DFT results

At the QSGW level, SiC (space group P3m1) shows a calculated band gap of 3.00 eV. In the lab, SiC (2H, P63mc) shows a band gap of 3.2 eV.

According to r²SCAN+D3(BJ)-ATM, Ba₄SnGe₃O₁₂ (space group P1, #1) has an electron effective mass m* of 0.55 m0.

According to r²SCANh, Ga₃N₂P (space group P31m, #157) has a calculated band gap of 1.10 eV.

At the r²SCAN+D3(BJ) level, Ag₂HfCl₆ (space group P3̄1m, #162) shows an atomic volume of 25.3 Å³ per atom.

According to BEEF-vdW, Ta₃NbAs₄ (space group C2, #5) has an E_f of -0.51 eV atom⁻¹.

At the r²SCAN level, AuCuInGaTeSe₃ (space group P1, #1) shows an E_f of -0.43 eV atom⁻¹.

According to PBEsol, Cu2YGaS4 (space group I-4) has an E_f of -0.91 eV atom⁻¹.

According to r²SCAN, AgCu2SbTe4 (space group I-42m) (-1.5% biaxial strain in the (110) plane) has a cell parameter a of 6.216 angstrom, a unit-cell edge length c of 12.04 angstrom, a density ρ of 6.195 g cm⁻³, a mean nearest-neighbour distance of 2.609 angstrom, a shortest Te–neighbor distance in the first coordination shell of 2.548 angstrom and a first-shell Te bond distance (max.) of 2.812 angstrom.